First-principles data

Crystal & Symmetry & System & Theory & Remark & ΔE$_{sub}$ [eV] \\
\hline
Hf2TiNb3N6 & P3m1 & Se substituting for N (site 1 of 6), 1 in 24 & DFT-r2SCAN & doubtful & 5.69 \\
monoclinic AuSn$_4$ & C2/c, No. 15 & Sb-for-Sn substitution, 1 in 24 & DFT-r2SCAN & - & 0.15 \\
B3 BeSe & - & P-for-Se substitution, 1 in 27 & MACE-MPA-0 (machine-learned potential) & - & 1.33 \\
6H-CSi & P6$_3$mc, No. 186 & Bi-for-Si substitution (site 1 of 3), 1 in 24 & DFT-PBE & doubtful & 6.44 \\
CrB-type BNb & Cmcm, No. 63 & C-for-B substitution, 1 in 14 & PET-MAD-S 1.6 (machine-learned potential) & - & 1.49 \\
LiO & P-62m & Cl substituting for O (site 2 of 2), 1 in 18 & MS2 & doubtful: it includes the strain energy of another functional's geometry & 2.22 \\
rock salt FRb & - & Cs-for-Rb substitution, 1 in 16 & DFT-r2SCAN & doubtful: it includes the strain energy of another functional's geometry & 0.11 \\
Mg2TiGeO6 & R3 & F substituting for O (site 2 of 2), 1 in 24 & r²SCAN+D3(BJ)-ATM & doubtful: it includes the strain energy of another functional's geometry & 0.43 \\
ScGe2SbTe5 & P3m1 & Al substituting for Ge (site 1 of 2), 1 in 8 & SevenNet-0 (machine-learned potential) & doubtful: it includes the strain energy of another functional's geometry & -0.21 \\
cubic BaO$_3$Sn & Pm$\bar{3}$m, No. 221 & Rb-for-Ba substitution, 1 in 7 & DFT-PBE & doubtful: it includes the strain energy of another functional's geometry & 4.54 \\
monoclinic B$_4$N$_3$P & Cm, No. 8 & Si-for-N substitution (site 2 of 3), 1 in 12 & DFT-PBEsol & doubtful: it includes the strain energy of another functional's geometry & 4.83 \\
tetragonal Ba$_2$CuHgO$_4$ & P4/mmm, No. 123 & Sb-for-Hg substitution, 1 in 4 & MACE-MPA-0 (machine-learned potential) & - & -0.75 \\
monoclinic AsCl$_2$K$_4$Na$_4$P & Pm, No. 6 & Te-for-Cl substitution (site 2 of 2), 1 in 4 & DFT-r2SCAN & - & 0.88 \\
theta-CuGa$_2$ & - & Ni-for-Cu substitution, 1 in 8 & DFT-PBE & doubtful: it includes the strain energy of another functional's geometry & -0.65 \\
rhombohedral N$_3$NbTaV & R3, No. 146 & Bi-for-Ta substitution, 1 in 4 & DFT-PBE & - & 6.97 \\
RbKAs2F12 & P-1 & Sb substituting for As, 1 in 4 & PET-OMat-S+D3(BJ) (machine-learned potential) & - & -1.17 \\
InGaNAs & R3m & O substituting for N, 1 in 7 & PBE+D3(BJ) & doubtful: it includes the strain energy of another functional's geometry & -2.21 \\
In₂AlGaS₆ & R3, no. 146 & In-site Sn (site 1 of 2), 1/6 substitution & SCAN & doubtful: it includes the strain energy of another functional's geometry & 1.39 \\
HfTi3Si8 & C222 & Ga substituting for Si (site 1 of 3), 1 in 16 & DFT-PBE & doubtful: it includes the strain energy of another functional's geometry & 0.58 \\
orthorhombic ordered Ge$_{0.25}$Si$_{0.75}$ & Amm2, No. 38 & Al-for-Ge substitution, under +0.75% of biaxial strain in the (11-20) plane, 1 in 8 & DFT (LDA) & doubtful: it includes the strain energy of another functional's geometry & 0.58 \\
beta-BiI & C2/m, No. 12 & Se-for-I substitution (site 2 of 2), 1 in 12 & r²SCAN+D3(BJ)-ATM & doubtful: it includes the strain energy of another functional's geometry & 0.95 \\
orthorhombic ordered Ta$_{0.5}$Nb$_{0.5}$N & Imm2, No. 44 & Ti-for-Ta substitution, 1 in 9 & DFT-PBE & - & -0.62 \\
trigonal SSe$_3$TaW & P3m1, No. 156 & Bi-for-Ta substitution, 1 in 4 & PBE+D3(BJ) & - & 4.35 \\
β-cristobalite O$_2$Si & I$\bar{4}$2d, No. 122 & H-for-O substitution, 1 in 16 & PBEsol+D3(BJ) & doubtful: it includes the strain energy of another functional's geometry & 6.82 \\
SnGeTiSiO8 & Imm2 & P substituting for O (next to 1 Ge, 1 Si and 1 Ti), 1 in 24 & RPBE & doubtful: it includes the strain energy of another functional's geometry & 5.22 \\
SrTiGeO5 & P21/c & V substituting for Ge, 1 in 4 & DFT-PBEsol & - & -1.62 \\
Ge₃SSeTe & - & In substitutional on Ge (next to 3 Se) in a sheet, 1/12 substitution & DFT (LDA) & doubtful: it includes the strain energy of another functional's geometry & -0.51 \\
rhombohedral ordered Ge$_{0.125}$Si$_{0.875}$ & R3m, No. 160 & Sb-for-Ge substitution, 1 in 4 & DFT-PBEsol & doubtful: it includes the strain energy of another functional's geometry & 0.86 \\
NbMo2CrN4 & P-6m2 & Mn substituting for Cr, 1 in 4 & PET-OMat-S (machine-learned potential) & - & 0.72 \\
orthorhombic CGe$_3$Si$_3$Sn & Pmm2, No. 25 & Bi-for-Sn substitution, 1 in 4 & DFT-PBEsol & - & 0.66 \\
Nb2AlC MAX phase & P63/mmc & N substituting for C, 1 in 8 & DFT-PBEsol & - & -1.08 \\
1T-S$_2$Ti & - & Sb-for-S substitution, under +1.5% of biaxial strain in the (0001) plane, 1 in 18 & vdW-DF2 & doubtful: it includes the strain energy of another functional's geometry & 2.96 \\